Computed values

Formula  Symmetry  System  Theory  Result
MnFe3Al4  Im-3m  no spin  r²SCAN  ρ$_{calc}$ 5.90 g cm⁻³; E$_{coh}$ per atom 3.95 eV/atom; DOS at the Fermi level 1.34 per eV per atom
CuNi$_{2}$MgLi$_{2}$As$_{3}$  Amm2  -  r²SCAN  ρ$_{calc}$ 5.69 g cm⁻³; energy above the convex hull of competing phases 74 meV/atom; E$_{coh}$ per atom 3.45 eV/atom; DOS at the Fermi level 0.43 per eV per atom
Ta$_{4}$RuTe$_{4}$  Ibam  -  r²SCAN  ρ$_{calc}$ 8.58 g cm⁻³; energy above the convex hull of competing phases 22 meV/atom; E$_{coh}$ per atom 5.64 eV/atom; DOS at the Fermi level 0.48 per eV per atom
GaPdRh  Pnma  -  r²SCAN  ρ$_{calc}$ 10.93 g cm⁻³; energy above the convex hull of competing phases 12 meV/atom; E$_{coh}$ per atom 4.68 eV/atom; DOS at the Fermi level 0.54 per eV per atom
Ti30Nb6WN39  P-31m  -  r²SCAN  ρ$_{calc}$ 6.04 g cm⁻³; energy above the convex hull of competing phases 28 meV/atom; E$_{coh}$ per atom 6.67 eV/atom; DOS at the Fermi level 0.38 per eV per atom
Mo$_{2}$ZrMnMg$_{2}$Sr$_{2}$Ba$_{4}$O$_{18}$  Immm  -  r2SCAN+U  ρ$_{calc}$ 5.92 g cm⁻³
WTe$_{2}$SO$_{12}$  P$\bar{1}$  -  r2SCAN+D4  ρ$_{calc}$ 5.61 g cm⁻³; energy above the convex hull of competing phases 39 meV/atom
CoGaAl2O6  R3  -  r²SCAN  ρ$_{calc}$ 5.26 g cm⁻³; energy above the convex hull of competing phases 30 meV/atom; E$_{coh}$ per atom 5.66 eV/atom
CsCuF4  Cmc21  -  r2SCAN+rVV10  ρ$_{calc}$ 3.94 g cm⁻³; energy above the convex hull of competing phases 90 meV/atom; E$_{coh}$ per atom 3.54 eV/atom
Mo$_{2}$AgO$_{7}$  P$\bar{4}$2$_{1}$m  -  r2SCAN+U  ρ$_{calc}$ 3.63 g cm⁻³; energy above the convex hull of competing phases 87 meV/atom
Ca$_{3}$GeSe$_{2}$S$_{2}$  R$\bar{3}$m  -  r2SCAN+rVV10  ρ$_{calc}$ 3.66 g cm⁻³; energy above the convex hull of competing phases 56 meV/atom; E$_{coh}$ per atom 4.61 eV/atom
Sc$_{3}$Ge$_{2}$N$_{4}$  P$\bar{3}$m1  -  r²SCAN  ρ$_{calc}$ 4.68 g cm⁻³; energy above the convex hull of competing phases 269 meV/atom; E$_{coh}$ per atom 5.55 eV/atom; DOS at the Fermi level 0.21 per eV per atom
Al$_{16}$CdNi$_{31}$Hf$_{16}$  I$\bar{4}$3m  -  r²SCAN  ρ$_{calc}$ 9.71 g cm⁻³; energy above the convex hull of competing phases 40 meV/atom; E$_{coh}$ per atom 5.36 eV/atom; DOS at the Fermi level 0.69 per eV per atom
HfB$_{2}$H$_{8}$F$_{2}$  I$\bar{4}$  -  r2SCAN+rVV10  ρ$_{calc}$ 2.96 g cm⁻³; energy above the convex hull of competing phases 90 meV/atom; E$_{coh}$ per atom 3.92 eV/atom
BeMgC  P4/nmm  -  r2SCAN+rVV10  ρ$_{calc}$ 2.78 g cm⁻³; energy above the convex hull of competing phases 176 meV/atom; E$_{coh}$ per atom 4.44 eV/atom
CoFe$_{2}$Tc  Fm$\bar{3}$m  -  r²SCAN  ρ$_{calc}$ 9.00 g cm⁻³; energy above the convex hull of competing phases 207 meV/atom; E$_{coh}$ per atom 4.99 eV/atom; DOS at the Fermi level 0.67 per eV per atom
MgCaTeSe  R3m  -  r2SCAN+rVV10  ρ$_{calc}$ 4.35 g cm⁻³; energy above the convex hull of competing phases 61 meV/atom; E$_{coh}$ per atom 3.95 eV/atom
Ga$_{4}$Sb$_{3}$S$_{4}$  P312  -  r2SCAN+D4  ρ$_{calc}$ 4.28 g cm⁻³; energy above the convex hull of competing phases 35 meV/atom
BiCa$_{4}$PO  P4/nmm  NM calculation  r2SCAN+rVV10  ρ$_{calc}$ 4.13 g cm⁻³; E$_{coh}$ per atom 4.38 eV/atom
Hf3Sn5O16  C2  -  r2SCAN+rVV10  ρ$_{calc}$ 8.03 g cm⁻³; energy above the convex hull of competing phases 31 meV/atom; E$_{coh}$ per atom 6.10 eV/atom
Si$_{2}$Se$_{3}$S  Cm  -  r2SCAN+rVV10  ρ$_{calc}$ 3.31 g cm⁻³; energy above the convex hull of competing phases 17 meV/atom; E$_{coh}$ per atom 4.01 eV/atom
Sc$_{16}$PtSi$_{15}$O$_{56}$  R$\bar{3}$m  -  r²SCAN  ρ$_{calc}$ 4.57 g cm⁻³; energy above the convex hull of competing phases 73 meV/atom; E$_{coh}$ per atom 6.69 eV/atom
Hg$_{2}$Zr$_{2}$Hf$_{3}$C$_{2}$N$_{2}$  R$\bar{3}$m  -  PBEsol  ρ$_{calc}$ 12.13 g cm⁻³; energy above the convex hull of competing phases 12 meV/atom; DOS at the Fermi level 0.21 per eV per atom
KAg3GaTa3O12  P21/m  -  PBEsol  ρ$_{calc}$ 8.35 g cm⁻³; energy above the convex hull of competing phases 101 meV/atom; DOS at the Fermi level 0.25 per eV per atom